Simulation summary

According to binary-encounter-Bethe (BEB) theory on Hartree-Fock orbitals with an ωB97M-V threshold, gaseous Mg(OiPr)2 (name: diisopropoxomagnesium) (remark: not checked against measurements) has an electron energy at the ionization cross section maximum of 78 eV.
According to transition-state theory on HSE06-D3(BJ)//r²SCAN+rVV10, the ligand transfer O* + CF4 → O-CF3* + F*, which hands F to a top Si atom (originally bonded to 4 O) on amorphous SiO2 with 1.4 free OH per nm² (1.45 nm² cell) (remark: not checked against measurements; a lower path may exist; one patch of a glass that a learned potential made; the site is in a strained three-membered ring; the surface is metastable, as it has a lower form) has a log10(rate/s⁻¹) per free site, from the gas at 1 Torr and 150 °C of -37.0, a log10(rate/s⁻¹) per free site, from the gas at 1 Torr and 250 °C of -29.6, a log10(rate/s⁻¹) per free site, from the gas at 1 Torr and 350 °C of -24.6, a common logarithm of the elementary-step rate constant in s⁻¹ at 150 °C, referenced to the adsorbed state of -28.5, a common logarithm of the elementary-step rate constant in s⁻¹ at 250 °C, referenced to the adsorbed state of -20.8 and a common logarithm of the elementary-step rate constant in s⁻¹ at 350 °C, referenced to the adsorbed state of -15.6.
At the rev-vdW-DF2 level, the reaction CH3N(CH2)CH2CH2N* → CH2N(CH2)CH2CH2N* + H* on Al-terminated Ni2Al3(10-11) (remark: not checked against measurements) shows a reaction energy at infinite separation of the adsorbed species of -0.16 eV.
According to r²SCAN ΔSCF on r²SCAN+rVV10 geometries, a surface O atom (bonded to 3 Hf, and to Zr of the adsorbate; 1.4 Å below the adsorbate-free surface's top heavy atom) beside the adsorbed product of the step O-H* + O-Zr(NMe2)3* → (O)2Zr(NMe2)2* + HNMe2 (earlier: Zr(NMe2)4 binds at O-H and loses NMe2 as HNMe2) on hydroxylated monoclinic HfO2 (-111) facet with 2.3 terminal OH and 2.3 μ-OH groups per nm² (0.76 nm⁻² coverage) (remark: its lab check passed, but had no case like this; the product may have lower forms) has a BE(O 1s) relative to E_vac of the surface prior to adsorption (single-line experimental calibration) of 534.80 eV, an O 1s relative binding energy (substrate line set to zero) of -0.41 eV, an initial-state O 1s chemical shift referenced to the substrate signal of -0.34 eV and a final-state contribution to the O 1s core-level shift relative to the substrate peak of -0.07 eV.
According to r²SCAN+rVV10//rev-vdW-DF2, the reaction MoH2Cp2* → MoH2(Cp)* + (Cp)* on Mo(321) precovered with 10.8 H per nm² (1.67 nm² cell) (remark: the same calculation in rev-vdW-DF2 missed its lab check on clean surfaces' barriers) has an ETS relative to the gas-phase reactant of -3.49 eV and a transition-state destabilisation relative to the clean surface, both energies referenced to the gas (positive = less stable) of 1.57 eV.
At the HSE06 hybrid DFT level, the As interstitial in sphalerite (zinc sulfide) (in the energetically most favorable arrangement on its migration route) (remark: a rival form or path lies close; not checked against measurements) shows a lowest diagonal component of the elastic dipole tensor in its principal axes, for charge state -1 and a Fermi level at the valence band edge (positive if it swells the crystal) of 12.4 eV, an elastic dipole P_mid (intermediate eigenvalue, positive for outward expansion of the crystal), charge -1, EF = VBM of 14.0 eV and a largest principal elastic dipole component, q = -1, Fermi level referenced to and set at the VBM (positive sign for lattice dilation) of 17.6 eV.
According to ωB97M-V//r²SCAN+rVV10, the reaction Ni(Me2amd)2* → Ni vacancy + Ni(Me2amd)2(g) (Me2amd = N,N'-dimethylacetamidinate) at a top Ni atom (originally bonded to 5 F) on NiF2(110) (simulation cell with a 1.20 nm² cross-section parallel to the surface) (remark: not checked against measurements; crowded by its periodic images) has an E_des of the etch product of 4.77 eV.
At the r²SCAN+rVV10 on rev-vdW-DF2 geometries level, an ordered monolayer of the sulfonic acid C6H6O3S (R-SO3H → RSO3* + H*, R = phenyl, H* on a surface anion) on bare tetragonal SrTiO3(001), TiO2-ended (4.95 × 10¹⁴ molecules/cm², 3 per cell) (remark: not checked against measurements) shows a ΔE_rxn per molecule (vs uncoated surface + gas, negative if favourable) of -2.48 eV.
At the rev-vdW-DF2 level, the surface reaction SiHCl3(a) → SiCl3(a) + H(a) on the Si termination of Mo3Si(110) in the presence of 8.9 preadsorbed Si atoms per nm² (1.35 nm² of surface per periodic cell) (remark: this method missed its lab check on clean surfaces' barriers; it binds differently on the clean surface; the clean surface's value is doubtful) shows a transition-state destabilisation relative to the clean surface, both energies referenced to the gas (positive = less stable) of 0.42 eV.
According to HSE06-D3(BJ)//r²SCAN+rVV10, the reaction GeH4(g) + H* → GeH3* + H2(g) (exchange with a surface group; the molecule's Ge atom gives one of its own H atoms to the leaving group, and takes the surface's) at a surface N atom on GaN(000-1):H (H coverage of 3/4 monolayer, surface supercell of 1.05 nm²) (remark: not checked against measurements; a lower path may exist) has an Ea (relative to an intermediate) of 3.25 eV, a transition-state energy relative to the separated reactants of 2.59 eV and an Ea,rev (from adsorbed products) of 2.62 eV.
According to ωB97X-D3(BJ), gaseous Ir(PF3)4 has a net dipole moment of 0.05 D.
At the HSE06 ΔSCF on r²SCAN+rVV10 geometries level, an N atom (bonded to 2 C and Si, and to Al of the surface; N-C 1.49 Å, N-Si 1.79 Å, N-surface Al 2.22 Å) of intact adsorbed SiMe2(NMe2)2 on Al2O3 (amorphous, 7.2 surface F per nm²) (0.90 nm⁻² coverage) (remark: not checked against measurements; one small patch, and a learned potential made the glass; the surface is metastable, as it has a lower form) shows a N 1s core-level shift with respect to N bound to 2 C and Si in gaseous bis(dimethylamino)dimethylsilane of 2.68 eV.
According to ωB97M-V with measured sublimation enthalpies and rev-vdW-DF2's formation energy of the solid, the overall reaction MoI4(g) + 8 SiH3Cl(g) = MoSi2(s) + 4 SiCl2(g) + 2 SiI2(g) + 12 H2(g) (remark: this method missed its lab check) has a change in enthalpy on reaction, ΔH, at 298 K of 3.75 eV.
According to ωB97M-V/SMD//B3LYP-D4, the aqueous cleavage of the Sn-O bond of Sn(CH3)(OH)2-OSn(OH)2CH3 (a cluster model of a tin-oxo resist) by oxalic acid (3 further explicit waters, etchant at 1 mol/L, a path on which the metal first binds the new group) (remark: this method missed its lab check; includes the metal's uptake of water; the metal may hold too few waters; forms with a further bridge, which can be much lower, were left out) has a ΔGRC relative to isolated reactants (T = 25 °C) of -39.1 kJ/mol, a Gibbs energy of activation Δ‡G for TS1 measured from the isolated reactants (formation of the Sn-O bond, 25 °C) of -13.7 kJ/mol, a relative free energy ΔG of IM1 at 25 °C (bond still intact, new ligand other than water at the metal centre, separated reactants taken as zero) of -44.7 kJ/mol, a relative free energy of the bond-intact second intermediate bearing a new non-aqua ligand on the metal (25 °C, sum of isolated reactants set to zero) of -87.2 kJ/mol, a TS3 free energy vs. free reactants (Sn-O bond rupture, 25 °C) of -55.6 kJ/mol and a G(product complex) − G(separated reactants) at 25 °C of -71.1 kJ/mol.
At the r2SCAN meta-GGA level, O trapped at a vacancy of Ta in Ta4N5 (I4/m) (O next to 3 Ta and 1 N, host N displaced off the lattice sites) (remark: rough, from a coarse k-mesh) shows a relaxation volume ΔV_rel of 3.5 Å³.
At the HSE06 (partly with r²SCAN force constants) + T-matrix and Boltzmann transport level, substitutional Al on the C site in 4H-silicon carbide (No. 186) (4H, Al displaced from the h C lattice site like an interstitial adjacent to a vacancy, +3 charge state, 2 unpaired electrons, no free-carrier scattering, defect density 1×10²⁰ /cm³, directional average) (remark: the same calculation in r2SCAN missed its lab check on dopants that give free carriers; the defect's scattering is probably a little low; leaves out scattering by the defect's spin or reorientation; from a small supercell, whose images affect the defect strongly) shows a κL (300 K, defect IFC perturbation only) of 171 W/(m K).
According to r2SCAN meta-GGA, Li diffusion by exchange with a vacancy in zirconium diboride (No. 191) (Zr sublattice, paired with V_Zr, rich limits at the elemental references or the onset of spontaneous vacancy formation, other compounds not considered) (remark: this method missed its lab check; may not be converged with the cell's size; a lower, disordered structure isn't counted; diffusion in real samples may be far faster) has a Q with thermal equilibrium vacancies (Zr-rich limit) of 10.16 eV and a Q with thermal equilibrium vacancies (B-rich limit) of 6.96 eV.
At the LC-ωPBE-D3(BJ)/SMD//B3LYP-D4 level, the aqueous oxidation of the Si-H bond of Si-H at a corner of a ten-atom cage cut from silicon and capped with H, as on a (111) face (a cluster model of silicon) by ClO⁻ (3 extra explicit H2O, [etchant] = 1 M, multistep oxidation pathway) (remark: this method missed its lab check; only the oxidant's O transfer was searched, and its Cl transfer may be much faster) shows a ΔG‡ at 25 °C (maximum rise in G from the reactants or any prior minimum) of 122.9 kJ/mol and a log10(k_Eyring/s⁻¹) per bond at 25 °C with 1 mol/L etchant of -8.7.
At the DFT (PBEsol) level, the band of the antisymmetric C-H stretch of CH3 bonded to Ga (4 modes per cell) at the reacting site after the step GaMe3 → GaMe2* + Me* on bare Ir(111) (1.0 nm² cell) (remark: the product may have lower forms) shows a mean length of the bonds involved in the stretch of 1.102 Å.
According to r²SCAN ΔSCF on HSE06 geometries, a Si atom (bonded to 3 O at 1.62 to 1.63 Å and 1 Si at 2.40 Å; 1.2 Å from the defect's centre; 2.9 Å into the amorphous SiO2 from the interface) at an O vacancy (charge 0; 1.9 Å into the amorphous SiO2 from the interface) in a stack of orthorhombic Hf0.5Zr0.5O2(100) on amorphous SiO2 (remark: atoms' shifts narrowly missed their lab check; one small model of the interface; the alloy is an ordered stand-in; the frozen core made Si's shifts 12% too large in test molecules) has a XPS binding-energy shift of Si 2p from the same atom's defect-free value of -0.55 eV.
At the rev-vdW-DF2 level, Al(CH3CH(CH2)CH3)3 adsorbed on Al/Sc-terminated Al3Sc(111) precovered with 6.9 Cl per nm² (2.03 nm² of surface per periodic cell) shows an intramolecular Al–C bond length of the adsorbed species of 2.00 Å and a maximum C-C bond length within the adsorbate of 1.54 Å.
At the r²SCAN+rVV10 level, CO on Si(111) terminated by one F atom per surface Si atom (molecular adsorption, coverage 0.87 nm⁻²) (remark: not checked against measurements; an idealized termination) shows a ΔE_ads (negative means binding) of -0.09 eV.
According to HSE06 on r²SCAN geometries, an O atom (bonded to 2 In and 2 Zn; 2.87 Å from the defect) at an O vacancy (charge 0; the missing O was bonded to 1 In and 3 Zn; nearest metals Zn at 1.7 Å, In at 2.4 Å, Zn at 2.4 Å, Zn at 2.7 Å and Zn at 3.0 Å) in amorphous ternary oxide containing indium and zinc in a mole ratio of 1 to 2 (remark: such values missed their lab check; a learned potential made the glass) has a C_Q (e²qQ/h) of ¹⁷O of -1.77 MHz.
According to r²SCAN with half a core hole, an O atom (neighbours Ga at 1.88 Å (which has 4 O), Zn at 1.94 Å (4 O), Zn at 2.03 Å (5 O), In at 2.26 Å (5 O)) in a-InGaZnO (In:Ga:Zn = 1:1:2) (pristine structure from quench run 6, 1 eV line broadening, absolute energy scale set by the measured peak of ZnO) (remark: not checked against measurements; a learned potential made the glass) has an O K-edge XAS peak cross-section (1st of 4 peaks) of 1.03 Mb, an O K-edge XANES peak height (absolute cross section, 2nd of 4 peaks) of 0.97 Mb, an oxygen K-edge X-ray absorption cross section at peak 3 of 4 of 1.05 Mb and an O K-edge NEXAFS peak height (absolute cross section, 4th of 4 peaks) of 0.74 Mb.
According to r2SCAN meta-GGA, I-doped cubic ZnS (F-43m) with 1.56% of the S sites substituted (4.0×10²⁰ cm⁻³) (periodic dopants in the neutral charge state, lattice vectors of the r2SCAN-relaxed undoped host, spin-orbit effects omitted) (remark: the same calculation in HSE06 missed its lab check) has a theoretical doping-induced change in the separation of the host-like conduction and valence band edges of -0.006 eV.
At the r2SCAN meta-GGA level, a Ga atom (neighbours O at 1.74, 1.76 and 1.79 Å; nearest metal Zn at 3.02 Å; 2.45 Å from the defect) at an O vacancy (charge +2; the missing O was bonded to 1 Ga and 2 Zn; nearest metals Zn at 2.4 Å, Ga at 2.4 Å, Zn at 3.0 Å, Zn at 3.2 Å and Zn at 3.5 Å) in amorphous ternary oxide containing gallium and zinc in a mole ratio of 1 to 2 (remark: such values missed their lab check; a learned potential made the glass) shows a NQCC C_Q for Ga-71 of 66.9 MHz and an electric field gradient asymmetry parameter of 0.23.
According to transition-state theory with Eckart tunneling on PW6B95-D3(BJ)//ωB97X-D3(BJ), the silylation channel of the gas-phase IrCl3 + SiH2Cl2 reaction leading to Ir(SiHCl2)Cl2 + HCl (remark: not checked against measurements; overstated, as the saddle lies below the reactants; strong spin-orbit coupling is left out) has a log10 of the bimolecular rate constant in cm³/(molecule·s) at 100 °C (high-pressure limit) of -9.6, a log10 of the bimolecular rate constant in cm³/(molecule·s) at 200 °C (high-pressure limit) of -9.7, a log10 of the bimolecular rate constant in cm³/(molecule·s) at 300 °C (high-pressure limit) of -10.3 and a log10 of the bimolecular rate constant in cm³/(molecule·s) at 400 °C (high-pressure limit) of -10.8.
According to harmonic transition-state theory on r²SCAN+rVV10//rev-vdW-DF2, CO loss from Ru(CO)4* to give Ru(CO)3* and CO* on Ru(0001) with a pre-existing adlayer of 3.9 CO per nm² (1.02 nm² of surface per periodic cell) (remark: the same calculation in rev-vdW-DF2 missed its lab check on clean surfaces' barriers; the barrier may be far too high, as the top wasn't joined to the reactant; no saddle, as the path falls straight to the products; may be too fast, as any rise to the separated fragments isn't counted) has a log10 of the reactive sticking coefficient at 300 °C, neglecting site blocking by the layer of 0.0.
At the r²SCAN+rVV10 level, a C atom (in C6H15InN; bonded to 2 H and 2 C) of the adsorbed product of the step O-H* + InMe2(dmp) → O-InMe(dmp)* + CH4 (dmp = 3-dimethylaminopropyl) on hydroxylated wurtzite ZnO(0001), with 5.6 bridging OH per nm² (coverage 0.92 per nm²) (remark: the slab has an unscreened polarization field; the product may have lower forms) shows a C–H bond length of 1.10 Å, a C-C bond length (min) of 1.52 Å, a longest C–C bond length of 1.53 Å and a height along the surface normal, measured from the adsorbate-free slab's topmost heavy atom of 1.7 Å.
At the r²SCAN+rVV10 level, wurtzite AlN with Mg on 12.5% of the cation sites and Zr on 12.5% of the cation sites, with the dopants filling adjacent basal planes in turn (stress-free, Al36Mg6Zr6N48 cell, uniform polarization reversal through the layered hexagonal structure) shows a V/N_cation at the transition state of 21.45 Å³, a c/a ratio at the transition state of 1.283 and a theoretical bandgap energy (at the transition state) of 2.96 eV.
According to HSE06 on r²SCAN geometries, an O atom (bonded to 4 In; 3.30 Å from the defect) at an O vacancy (charge +2; the missing O was bonded to 3 In and 2 Zn; nearest metals In at 2.3 Å, Zn at 2.5 Å, In at 2.5 Å, Zn at 2.5 Å and In at 2.6 Å) in a-InGaZnO (In:Ga:Zn = 4:1:1) (remark: such values missed their lab check; a learned potential made the glass; includes a lasting rearrangement of the glass) has a C_Q (e²qQ/h) of ¹⁷O of -2.26 MHz.
At the PBEsol on HSE06 geometries level, Ag on Mg's site in MgO (Fm-3m) (charge 0, spin 1/2, about D4h symmetry, nucleus: Ag with 6 O at 2.14 to 2.26 Å, part of the defect and with the most spin) (remark: transition-metal guests' couplings missed their lab check; the orbital term is left out, and may be large) shows a Fermi contact term a for ¹⁰⁷Ag of 49.9 MHz and a b(¹⁰⁷Ag) (A∥ = a + 2b) of -30.5 MHz.